DFT results

BaCa2CdBr8 (P2/m)
functional: HSE06 hybrid DFT
calculated Eg^dir: 4.37 eV
calculated E_gap with SO coupling: 4.28 eV